First-principles data

formula & symmetry & case & functional & result \\
\hline
SrMnCl4 & P2/m & - & r2SCAN+rVV10 & modulus of rigidity (Hill average) 10.19 GPa; VRH-averaged elastic modulus E 25.92 GPa; maximum spin magnetic moment on a single atom 4.546 μ_B; isotropic Poisson ratio (VRH) 0.272 \\
Re3TaTi & Fmm2, #42 & - & MACE-MPA-0 (machine-learned potential) & modulus of rigidity (Hill average) 93.44 GPa; VRH-averaged elastic modulus E 253.8 GPa; isotropic Poisson ratio (VRH) 0.358; isotropic aggregate V_P 5.031 km s⁻¹; isotropic aggregate V_S 2.364 km s⁻¹; Debye temperature from elastic constants 316.8 K \\
PdNi2Ir4Fe & Pm, #6 & - & SevenNet-0 (machine-learned potential) & modulus of rigidity (Hill average) 75.42 GPa; VRH-averaged elastic modulus E 206.7 GPa; isotropic Poisson ratio (VRH) 0.371; isotropic aggregate V_P 4.755 km s⁻¹; isotropic aggregate V_S 2.156 km s⁻¹; Debye temperature from elastic constants 304.6 K \\
SnIn2BaO6 & R-3, #148 & in the unit cell of SrIn2SnO6 & PBEsol & modulus of rigidity (Hill average) 48.94 GPa; VRH-averaged elastic modulus E 129.6 GPa; elastic stiffness coefficient c11 241.2 GPa; elastic stiffness coefficient c12 104.8 GPa; elastic stiffness coefficient c13 74.43 GPa \\